Computed values

DFT-PBEsol run on In1 La3 Ni1 S7 [P63], Sb dopant on a S site (site 1 of 3), 1 out of 14 (remark: not the ground state) finished: total magnetization of the cell = 3 μB, highest spin moment of any atom = 1.116 μB
LAK run on GaAl3As2P2 [Pm], neutral Ga vacancy, 32-atom cell finished: total magnetization of the cell = 3 μB, highest spin moment of any atom = 0.311 μB
AM05 run on Br2 Cl1 H1 K4 [P2/m], Se dopant on a Cl site, 1 out of 4 finished: total magnetization of the cell = 0.999 μB
DFT-PBEsol run on cupric selenate (CuSeO4) [C2/c], neutral Se vacancy, supercell of 36 atoms finished: total magnetization of the cell = 2 μB, highest spin moment of any atom = 0.599 μB
r2SCAN+rVV10 run on MgZn3Se2Te2 [P3m1], Fe substituting for Zn (next to 1 Se and 3 Te), 1 in 12 finished: total magnetization of the cell = 4 μB, highest spin moment of any atom = 3.384 μB
r2SCAN+D3(BJ) run on Cu2 O2 Sr1 [I41/amd], Rh dopant on a Cu site, 1 out of 12 (remark: doubtful) finished: total magnetization of the cell = 2 μB, highest spin moment of any atom = 0.917 μB
DFT (LDA) run on BaSn3O4 [P-62c], Bi substituting for Sn, 1 in 12 (remark: doubtful) finished: total magnetization of the cell = 0.004 μB, highest spin moment of any atom = 0.000 μB
rMS-RPBEl run on ordered Ga0.75Al0.25P0.5As0.5 [Fmm2], neutral As vacancy, supercell of 32 atoms finished: total magnetization of the cell = 0.969 μB, highest spin moment of any atom = 0.118 μB